Simulation summary

bare, unpassivated amorphous InGaZnO4, Cl atom (bonded to In, and to Zn of the surface) of intact adsorbed InCl3, adsorption density 0.86 nm⁻² | r2SCAN+rVV10 (remark: one small patch, and a learned potential made the glass) | chlorine–indium bond length: 2.56 angstrom | Cl–Zn bond length to the surface: 2.28 angstrom | height relative to the topmost heavy atom of the surface before adsorption: 0.5 angstrom